Calculations on an O atom (neighbours Ga at 1.82 Å (which has 3 O), Zn at 1.92 Å (4 O), Ga at 1.95 Å (5 O); 2.71 Å from the defect) at interstitial H (charge -1; as H on metal; nearest metals Ga at 1.6 Å, Zn at 1.8 Å, Ga at 3.0 Å, Zn at 3.2 Å and Ga at 3.3 Å) in amorphous InGaZnO4 of low density (5.24 g/cm³) with r2SCAN (remark: not checked against measurements; a learned potential made the glass; usually not the lowest form at this charge; without the cell's charged background, about 0.2 eV higher per unit of positive charge; with the core hole its sign may differ) yield an initial-state O 1s binding-energy shift (relative to its element's mean in the defect-free film) of -0.27 eV and an initial-state O 1s binding-energy shift (relative to the same atom without the defect) of -0.29 eV.
Calculations on an O atom (bonded to 3 Ga; 2.83 Å from the defect) at interstitial H (charge +1; as a hydroxyl; nearest metals Ga at 2.5 Å, Ga at 2.6 Å, Ga at 2.9 Å, Ga at 3.0 Å and Ga at 3.3 Å) in non-crystalline Ga2O3 with r2SCAN (remark: not checked against measurements; a learned potential made the glass; without the cell's charged background, about 0.2 eV higher per unit of positive charge; with the core hole its sign may differ) yield an initial-state O 1s binding-energy shift (relative to its element's mean in the defect-free film) of 0.12 eV and an initial-state O 1s binding-energy shift (relative to the same atom without the defect) of 0.07 eV.